First-principles data

r2SCAN+rVV10 gives CaScAu2 (Fm-3m) a magnetization M of 0.00 μB/atom.